- MgLa2Cu2 (101) [P4/mbm], 3.5 Å thick layer: SevenNet-0 (machine-learned potential) surface energy 0.9 J/m²